First-principles data

## BaLaPt10 (Pmmm, No. 47)
r²SCAN results
ρλ product along the least favorable axis: 16.6 ×10⁻¹⁶ Ω m²

## Sr2CuGa7 (P-4m2)
r²SCAN results
ρλ product along the least favorable axis: 33.1 ×10⁻¹⁶ Ω m²

## Au3Ba8Ir (C222, No. 21)
r²SCAN results
ρλ product along the least favorable axis: 64.6 ×10⁻¹⁶ Ω m²

## ScMgNiRh (P4mm)
r²SCAN results
ρλ product along the least favorable axis: 35.3 ×10⁻¹⁶ Ω m²

## Co2NiAl3 (P4/mmm)
r²SCAN results
ρλ product along the least favorable axis: 14.3 ×10⁻¹⁶ Ω m²

## BaZn5 (P6/mmm, No. 191)
r²SCAN results
ρλ product along the least favorable axis: 14.9 ×10⁻¹⁶ Ω m²

## Ge2La6SSe3 (C2/m, No. 12)
r²SCAN+rVV10 results
ρλ product along the least favorable axis: 30.0 ×10⁻¹⁶ Ω m²

## LaSi2Zn2 (P4/mmm, No. 123)
r²SCAN results
ρλ product along the least favorable axis: 17.2 ×10⁻¹⁶ Ω m²

## Au2BaSr2 (P4/mbm, No. 127)
r²SCAN results
ρλ product along the least favorable axis: 39.7 ×10⁻¹⁶ Ω m²

## Ba2In3Ir2Sn (Cm, No. 8)
r²SCAN results
ρλ product along the least favorable axis: 35.5 ×10⁻¹⁶ Ω m²

## Li4AgAl (Immm)
r²SCAN results
ρλ product along the least favorable axis: 23.1 ×10⁻¹⁶ Ω m²

## Co3FeTi2 (P-3m1, No. 164)
r²SCAN results
ρλ product along the least favorable axis: 17.3 ×10⁻¹⁶ Ω m²
transport spin polarization P_t: 45 %

## Al2Cu4SrZr (P-6m2, No. 187)
r²SCAN results
ρλ product along the least favorable axis: 61.7 ×10⁻¹⁶ Ω m²
transport spin polarization P_t: -7 %

## Al2Au3La (Cmcm, No. 63)
r²SCAN results
ρλ product along the least favorable axis: 27.2 ×10⁻¹⁶ Ω m²

## LiZrPt (Cmcm)
r²SCAN results
ρλ product along the least favorable axis: 23.7 ×10⁻¹⁶ Ω m²

## AsNi6 (P4/mmm, No. 123)
r²SCAN results
ρλ product along the least favorable axis: 12.3 ×10⁻¹⁶ Ω m²

## As4Pd6Sr (P-6m2, No. 187)
r²SCAN results
ρλ product along the least favorable axis: 18.7 ×10⁻¹⁶ Ω m²

## AuGa3Hf4 (Pmm2, No. 25)
r²SCAN results
ρλ product along the least favorable axis: 46.6 ×10⁻¹⁶ Ω m²

## IrRhTi2 (Cmcm, No. 63)
r²SCAN results
ρλ product along the least favorable axis: 80.3 ×10⁻¹⁶ Ω m²

## C3N3S2Ti8 (P-3m1, No. 164)
r²SCAN results
ρλ product along the least favorable axis: 31.3 ×10⁻¹⁶ Ω m²

## FeHfSi (Pnma, No. 62)
r²SCAN results
ρλ product along the least favorable axis: 71.6 ×10⁻¹⁶ Ω m²
transport spin polarization P_t: -62 %

## AlCrO4 (Cmmm, No. 65)
r²SCAN+U results
ρλ product along the least favorable axis: 95.2 ×10⁻¹⁶ Ω m²
transport spin polarization P_t: 100 %

## FeB-type CuY (Pnma, No. 62)
r²SCAN results
ρλ product along the least favorable axis: 22.4 ×10⁻¹⁶ Ω m²

## NbMo2Si6 (C222)
r²SCAN results
ρλ product along the least favorable axis: 52.5 ×10⁻¹⁶ Ω m²

## AuNiSi2Y (I-4m2, No. 119)
r²SCAN results
ρλ product along the least favorable axis: 15.9 ×10⁻¹⁶ Ω m²

## Pt2ScSi3 (C2/m, No. 12)
r²SCAN results
ρλ product along the least favorable axis: 53.7 ×10⁻¹⁶ Ω m²

## CuLaMg (P-62m, No. 189)
r²SCAN results
ρλ product along the least favorable axis: 18.8 ×10⁻¹⁶ Ω m²

## CaZrSb2 (R3m)
r²SCAN+rVV10 results
ρλ product along the least favorable axis: 44.3 ×10⁻¹⁶ Ω m²

## Al3CoV12 (Pmmm, No. 47)
r²SCAN results
ρλ product along the least favorable axis: 19.2 ×10⁻¹⁶ Ω m²

## AgBiS4Sn2 (P2/m, No. 10)
r²SCAN results
ρλ product along the least favorable axis: 265 ×10⁻¹⁶ Ω m²

## As2Mg2Pd3 (C2/m, No. 12)
r²SCAN results
ρλ product along the least favorable axis: 26.8 ×10⁻¹⁶ Ω m²

## Ba5In4Zn (P4/mmm, No. 123)
r²SCAN results
ρλ product along the least favorable axis: 34.0 ×10⁻¹⁶ Ω m²